Computed values

TASK run on AlAuCaMg(100) surface (space group C2/m), 10.3 Å slab finished: work function φ = 1.81 eV
HSE06@PBE run on Al4GaNP4 (space group Imm2) finished: calculated E_gap = 1.34 eV
PBEsol run on Ba2CuO3(100) surface (space group Immm), 5.6 Å slab finished: surface energy per unit area = 1.35 J m-2
r2SCAN run on Cl4Cs2Yb (space group I4/mmm) finished: Voigt–Reuss–Hill shear modulus = 10.21 GPa, modulus of elasticity (Hill average) = 26.54 GPa, C11 = 51.97 GPa, C12 = 7.93 GPa, C13 = 9.57 GPa, C33 = 41.61 GPa
r2SCAN run on Sc4Zr5 (space group I4/mmm), (100) surface, 9.5 Å film finished: ⟨dNN⟩ = 3.081 angstrom, slab thickness d between the centres of the outermost atoms = 8.087 angstrom, shortest interatomic distance = 2.948 angstrom
HSE06 run on C4GeN8Si (space group P-43m) finished: calculated E_gap = 5.63 eV
r2SCAN run on K2O4Zn3 (space group C2/c), neutral interstitial H atom (H_i), 36-atom supercell finished: greatest distance moved by any host atom = 0.716 angstrom
r2SCAN+rVV10 run on GeLa6Te5 (space group C2/m) finished: density of states within about 0.4 eV of the Fermi energy = 0.544 states/eV per atom
PBEsol run on IS2SbSr(110) surface (space group P21/m), 12.6 Å slab finished: CBM depth below vacuum = 4.05 eV
optB88-vdW run on CaPt6B2 (space group P-31m) finished: density of states within about 0.4 eV of the Fermi energy = 0.294 states/eV per atom
rVV10 run on NbNi2SeTe2 (space group P-1), neutral Ni-on-Se antisite (Ni_Se), 36-atom cell, μi = μi(pure element) finished: E_f = 2.64 eV
r2SCAN run on Ba2SnZn (space group Fm-3m), Ba-site Sr (Sr_Ba), sublattice concentration 1/16 finished: substitution energy = 0.02 eV
r2SCAN+SOC run on Ag5Pt4 (space group I4/mmm) finished: density of states within about 0.2 eV of the Fermi energy = 0.562 states/eV per atom
PBEsol run on SrFeRhAs2 (space group I-4m2), neutral Rh-on-Fe antisite, 25-atom cell, from the pure elements finished: E_f = -0.78 eV
r2SCAN run on CoHfPt2(100) surface (space group I4/mmm), 7.8 Å slab finished: work function φ = 4.38 eV
r2SCAN run on Au5Ga2Ge2 (space group C2/m) finished: lattice parameter a = 12.93 angstrom, lattice parameter b = 3.788 angstrom, length of lattice vector c = 8.684 angstrom
r2SCAN run on Ag2S3Si (space group P21/c) finished: ΔHf = -0.49 eV/atom
HSE06 run on NiSn2Y6 (space group P-62m), neutral Ni-on-Sn antisite (Ni_Sn), 27-atom supercell finished: density of states within about 0.4 eV of the Fermi energy = 0.546 states/eV per atom, spin polarisation near the Fermi level = 25.40 %, largest on-site spin moment = 0.660 Bohr magnetons
PET-OMat-S (machine-learned potential) run on FeHf4Pt (space group P4/mcc) finished: C44 = 28.03 GPa, Poisson's ratio (Hill) = 0.392, vL (polycrystal) = 3.587 km s⁻¹, transverse acoustic velocity vT in polycrystalline form = 1.511 km s⁻¹, Debye temperature (elastic) = 190.4 K
r2SCAN+SOC run on A15 Mo3Pt (space group Pm-3n), Pt-site Li (Li_Pt), sublattice concentration 1/8 finished: substitution energy = 1.65 eV
BEEF-vdW run on Ti6CSb2 (space group Fm-3m), (101) surface, 9.6 Å film finished: work function φ = 4.14 eV
PBEsol run on CuNi5(101) surface (space group P4/mmm), 7.2 Å slab finished: ⟨dNN⟩ = 2.375 angstrom, slab thickness d between the centres of the outermost atoms = 6.130 angstrom, shortest interatomic distance = 2.323 angstrom
r2SCAN run on BaTlO6I (space group P312), neutral O interstitial, 27-atom cell finished: calculated widest band gap in the vicinity of the Fermi level = 1.212 eV, calculated occupied-unoccupied gap = 1.212 eV
r2SCAN+rVV10+SOC run on AuC2Nb4Zn (space group P-6m2), neutral Nb-on-Au antisite (Nb_Au), 32-atom cell, μi = μi(pure element) (remark: doubtful: it includes the strain energy of another functional's geometry) finished: E_f = 0.59 eV
r2SCAN run on Ag5InSn2 (space group I4/mmm), In-site Cd (Cd_In), sublattice concentration 1/4 finished: lattice parameter a = 6.088 angstrom, length of lattice vector c = 8.544 angstrom, doped-site bond distance d_avg, averaged over the 12 nearest neighbours = 3.018 angstrom, per-atom volume change ΔV/V0 = -0.472 %
optB86b-vdW run on Au4Ca2O7S (space group P1), two dopants in close proximity (remark: doubtful: it includes the strain energy of another functional's geometry) finished: defect–defect interaction energy (negative if attractive) = -0.441 eV
r2SCAN run on magnesium orthovanadate (space group Cmce), O-site H (H_O) (site 1 of 3), sublattice concentration 1/16 finished: total magnetization of the cell = 1 Bohr magnetons, largest on-site spin moment = 0.725 Bohr magnetons
rev-vdW-DF2 run on fcc gold, substitutional Ag dopant (Ag_Au), dopant: Ag, 12.5% finished: density of states within about 0.4 eV of the Fermi energy = 0.310 states/eV per atom
HSE06 run on Al2CuNi2 (space group R3m), neutral Al vacancy (V_Al) (next to 6 Al, 3 Cu and 3 Ni), 35-atom cell, μi = μi(pure element) (remark: doubtful: it includes the strain energy of another functional's geometry) finished: E_f = 1.28 eV
HSE06 run on Cd2Mg2S3Te (space group P3m1), Te-site P (P_Te), sublattice concentration 1/4 finished: calculated occupied-unoccupied gap = 0.000 eV
HSE06 run on diplatinum silicide (space group I4/mmm), Pt-site Co (Co_Pt), sublattice concentration 1/16 (remark: doubtful: the cell's symmetry or starting geometry may have kept it from a lower structure) finished: substitution energy = 1.31 eV
PET-OMAD-S+D3(BJ) (machine-learned potential) run on Sb2Bi2Se3Te3 (space group Cm) finished: average volume per atom = 28.1 Å^3/atom